Task: estimate the PBEsol result for PtCoO2 delafossite.
Answer: atomic volume 10.1 Å³/atom